crystal; symmetry; theory; calculated band gap Eg [eV]
PaGeO₄Cl; C2/m; r2SCAN; 2.98